Calculations on C diffusion along the Σ7 (21-30)[0001] symmetric tilt grain boundary in hcp Ru with RPBE (remark: the same calculation in r2SCAN missed its lab check) yield a segregation energy from its most stable site in bulk Ru (negative if bound) of -1.13 eV.